Calculated properties

Task: estimate the PBE result for Ru (Fm-3m).
Answer: bulk modulus 312 GPa
When Ru (P63/mmc) is measured, the bulk modulus is 320.8 GPa (300 K).

Task: estimate the SevenNet-0 (machine-learned potential) result for Hf$_{5}$Al$_{2}$C$_{3}$ (R-3m) (biaxially strained by -3.6% in the (0001) plane).
Answer: energy relative to the unstrained structure 29.17 meV/atom and average in-plane normal stress (+ tensile, − compressive) -8.381 GPa